First-principles data

We ran RPBE on the (111) surface of W3Fe3C (Fd-3m) (remark: on the WFe side of (111), next to Fe and W) and found that its final-state energy E_FS for CO dissociation (adjacent fragments, RPBE) is -3.02 eV.

When the (31-1) surface of Hf2Nb2C3 (C2/m) is calculated with RPBE (remark: on (31−1), C next to Hf and Nb, O to Nb), the final-state energy E_FS for CO dissociation (adjacent fragments, RPBE) is -2.78 eV.